First-principles data

PdMoSe$_4$ [P2$_1$/c, #14]
functional: DFT-HSE06
remark: doubtful: the cell and its end members may not have kept one structure
enthalpy of mixing ΔH$_{mix}$ from the Pa$\bar{3}$ end members PdSe$_2$ and MoSe$_2$: 35.23 meV atom⁻¹